DFT results

DFT (PBEsol) run on Sc3As2Se (C2/m), Sn substituting for As, 1 in 10 finished: DOS within ~0.4 eV of EF = 0.295 states/eV per atom
AM05 run on Cu₁₂InGaSn₂ (P6̄m2) finished: DOS within ~0.4 eV of EF = 0.288 states/eV per atom
hybrid DFT (HSE06) run on Ga3Al2P5 (C2), (100) surface, 17.2 Å film finished: VBM depth below vacuum = 5.23 eV
DFT (PBEsol) run on RuRhAlSi (F4̄3m) finished: formation energy = -0.84 eV atom⁻¹
r²SCAN+rVV10 run on SrNi₂Si (Pmmn) finished: formation energy = -0.50 eV atom⁻¹
HISS run on Ti₂Ta₅ (I4/mmm), neutral Ta monovacancy (VTa) (next to 13 Ta and 1 Ti), periodic cell with 35 atoms finished: DOS within ~0.4 eV of EF = 0.934 states/eV per atom
DFT (r2SCAN) run on In₂Ga₄P₅As (P3m1) finished: formation energy = -0.43 eV atom⁻¹
BEEF-vdW run on Zr₂MoN₃ (100) (C2/m), 17.1 Å thick film finished: DOS within ~0.2 eV of EF = 0.362 states/eV per atom